Calculated properties

NiPtFe2 in Pmmm
functional: DFT-PBE
total magnetic moment per atom: 1.62 μB per atom

Ni2Lu2BaO7 in C2/m
functional: DFT-r2SCAN
total magnetic moment per atom: 0.17 μB per atom

barium iron niobate in P4/mmm, (110) biaxial strain, ε = -1%
functional: DFT-PBEsol
remark: not the ground state
total magnetic moment per atom: 0.38 μB per atom

ScRuNi2O6 in R3, on the lattice of ScRuFe2O6
functional: DFT-PBEsol
total magnetic moment per atom: 0.27 μB per atom

FeCo2MnNi4 in P-4m2
functional: LDA (VWN)
total magnetic moment per atom: 1.27 μB per atom

grattarolaite (Fe3PO7)
functional: DFT (LDA)
remark: not the ground state
total magnetic moment per atom: 1.36 μB per atom

La2MnSn4 in Cmmm
functional: DFT-PBE
total magnetic moment per atom: 0.55 μB per atom

siderite (iron carbonate)
functional: DFT-HSE06
total magnetic moment per atom: 0.80 μB per atom

nickel
functional: LDA (VWN)
total magnetic moment per atom: 0.58 μB per atom
experiment: saturation moment per atom = 0.604 μB (fcc, 0 K)

FeRhSr3O6 in R-3c
functional: PBE+U
total magnetic moment per atom: 0.46 μB per atom

Heusler TiCo2Sn in Fm-3m
functional: DFT-r2SCAN
total magnetic moment per atom: 0.50 μB per atom
experiment: saturation moment per atom = 0.5 μB (low temperature compared to Tc, SQUID magnetometry)

CoGa2O4 in Fd-3m
functional: vdW-DF-cx
total magnetic moment per atom: 0.00 μB per atom

FeMgTe2 in P-4m2
functional: DFT-PBE
remark: not the ground state
total magnetic moment per atom: 0.99 μB per atom

RuTiSr2O6 in I4/m, uniaxial [001] strain of -1.5%
functional: DFT-r2SCAN
total magnetic moment per atom: 0.20 μB per atom

Ru2PbBaO6 in Imm2
functional: DFT-HSE06
total magnetic moment per atom: 0.40 μB per atom

SmKO2 in P63/mmc
functional: SCAN
total magnetic moment per atom: 1.24 μB per atom